Computed values

compound; symmetry; system; functional; remark; result
Hf2IrPd; Cmcm; (010) surface plane, 9.6 Å slab; optB88-vdW; doubtful: it includes the strain energy of another functional's geometry; surface energy 2.13 J/m²
SrCaAg; C2/m; -; PET-MAD-S 1.6 (machine-learned potential); -; volume 35.2 Å³ per atom
K4LiAg3Ti2S8; P1; -; r2SCAN; -; volume 24.8 Å³ per atom
Nb2WCN2; P-6m2; -; PBEsol; -; bulk modulus 339 GPa